crystal & case & functional & remark & result \\
\hline
ZnCl2 adsorbed on bare amorphous InGaZnO4 & coverage 0.86 per nm², intact & ωB97M-V//r2SCAN+rVV10 & not checked against measurements; one small patch, and a learned potential made the glass & E$_{ads}$ (negative for stable adsorption) -2.93 eV \\
α-cristobalite SiO2(101) with 4.9 single silanols per nm² & etch step (*O)SiF3 + CF2(g) → SiF3-CF2-*O (CF2 inserting into the Si-O back bond; once the site has reacted with 2 HF), 1.63 nm² cell & r2SCAN+rVV10 & - & newly formed Si–C bond distance in the product state 1.90 angstrom; newly formed O–C bond distance in the product state 1.35 angstrom \\